First-principles data

When an O atom (bonded to 1 In and 3 Zn at 1.95 to 2.20 Å) in amorphous In-Ga-Zn oxide (In:Ga:Zn = 2:1:2) (defect-free, quenched sample 3) is calculated with HSE06 on r2SCAN geometries (remark: such values missed their lab check; a learned potential made the glass; the sign means little, as η is near 1), the ¹⁷O C_Q is -1.92 MHz.
When an O atom (bonded to 3 In at 2.04 Å) in amorphous In-Ga-O with In:Ga = 3:1 (pristine, quenched model 1) is calculated with r2SCAN (remark: such values missed their lab check; a learned potential made the glass), the ¹⁷O C_Q is 4.75 MHz and the η_Q is 0.56.